Simulation summary

When substitutional Ga on the Al site (Ga_Al) in Ti3Ir2NiAl3 in P-62m (substituted fraction x = 1/9) is calculated with DFT-r2SCAN, the a-axis length is 7.114 Å, the cell parameter along the c axis is 3.016 Å, the average bond length at the dopant site (2 nearest neighbors) is 2.412 Å and the change in cell volume per atom is -0.136 %.

When Fe3Pt5 in C2/c is calculated with DFT-r2SCAN, the a-axis length is 10.48 Å, the b is 9.510 Å and the cell parameter along the c axis is 5.190 Å.

When Sr2CaIr in Pnma is calculated with DFT-r2SCAN, the a-axis length is 7.902 Å, the b is 9.859 Å, the cell parameter along the c axis is 6.902 Å, the theoretical density is 5.034 g/cc, the average nearest-neighbor distance is 2.952 Å and the shortest interatomic distance is 2.811 Å.

We ran DFT-r2SCAN on substitutional Cd on the Al site (Cd_Al) in MgZrRhAl in F-43m (substituted fraction x = 1/8) and found that its a-axis length is 6.452 Å, its average bond length at the dopant site (8 nearest neighbors) is 2.842 Å and its change in cell volume per atom is 1.030 %.

When substitutional Ag on the Ni site (Ag_Ni) (6-fold site) in CaNi5In in C2/m (substituted fraction x = 1/30) is calculated with DFT-r2SCAN, the a-axis length is 8.398 Å, the b is 4.852 Å, the cell parameter along the c axis is 10.24 Å, the average bond length at the dopant site (6 nearest neighbors) is 2.542 Å and the change in cell volume per atom is 1.310 %.

We ran DFT-HSE06 on Fe substituting for Ge (site 3 of 3) in CaGeO3 wollastonite in P-1 (1 in 6) and found that its a-axis length is 7.323 Å, its b is 7.598 Å, its cell parameter along the c axis is 8.114 Å, its average bond length at the dopant site (4 nearest neighbors) is 1.779 Å and its change in cell volume per atom is -0.006 %.

When substitutional Mo on the Ta site (Mo_Ta) in TaNbSi in Fmmm (substituted fraction x = 1/12) is calculated with DFT-r2SCAN, the a-axis length is 5.076 Å, the b is 8.710 Å, the cell parameter along the c axis is 8.733 Å, the average bond length at the dopant site (15 nearest neighbors) is 3.012 Å and the change in cell volume per atom is -0.409 %.

We ran DFT-r2SCAN on Tl3PO4 in P63 and found that its a-axis length is 8.527 Å and its cell parameter along the c axis is 5.088 Å. In experiments on it, a = 8.369, c = 5.111 Å.

When Ta substituting for W in WMoPd4 in P4/mmm (1 in 9) is calculated with DFT-r2SCAN, the a-axis length is 2.756 Å, the cell parameter along the c axis is 11.87 Å, the average bond length at the dopant site (12 nearest neighbors) is 2.763 Å and the change in cell volume per atom is 0.261 %.

We ran DFT-r2SCAN on substitutional Cl on the S site (Cl_S) in CdHg3STe3 in Amm2 (substituted fraction x = 1/4) and found that its a-axis length is 4.552 Å, its b is 9.194 Å, its cell parameter along the c axis is 12.93 Å, its average bond length at the dopant site (4 nearest neighbors) is 3.103 Å and its change in cell volume per atom is 2.855 %.

When substitutional Mg on the Cu site (Mg_Cu) in orthorhombic copper metagermanate (doped with 12.5% magnesium) is calculated with r2SCAN+D3(BJ) (remark: not the ground state), the a-axis length is 8.264 Å, the b is 2.941 Å, the cell parameter along the c axis is 4.804 Å, the average bond length at the dopant site (4 nearest neighbors) is 1.968 Å and the change in cell volume per atom is -0.580 %.

We ran r2SCAN+rVV10 on substitutional vanadium on the Mo site in Mo2ReSnS8 in Cm (substituted fraction x = 1/4) and found that its a-axis length is 6.664 Å, its b is 24.18 Å, its cell parameter along the c axis is 3.232 Å, its average bond length at the dopant site (6 nearest neighbors) is 2.384 Å and its change in cell volume per atom is -0.731 %.

When Zr substituting for Ta in TaCrGaC in P-6m2 (1 in 8) is calculated with DFT-r2SCAN, the a-axis length is 3.046 Å, the cell parameter along the c axis is 13.11 Å, the average bond length at the dopant site (3 nearest neighbors) is 2.284 Å and the change in cell volume per atom is 1.247 %.

We ran DFT-r2SCAN on RbHgTlCl6 in P312 and found that its a-axis length is 6.861 Å and its cell parameter along the c axis is 7.262 Å.

When Ag5Cu3 in I4mm is calculated with DFT-r2SCAN, the a-axis length is 3.983 Å, the cell parameter along the c axis is 15.27 Å, the theoretical density is 10.01 g/cc, the average nearest-neighbor distance is 2.668 Å and the shortest interatomic distance is 2.570 Å.

We ran DFT-r2SCAN on substitutional In on the Mn site (In_Mn) in Cs2MnBr6 in Fm-3m (substituted fraction x = 1/4) and found that its a-axis length is 10.77 Å, its average bond length at the dopant site (6 nearest neighbors) is 2.699 Å and its change in cell volume per atom is 0.628 %.